At the BEEF-vdW level, Ta2Ti3CN4 in P-6m2 (remark: doubtful) shows a volume of 10.5 Å³ per atom.
According to DFT (LDA), the calcium rhodium gallium germanide CaRh₃GaGe in P-6m2 has a volume of 16.5 Å³ per atom.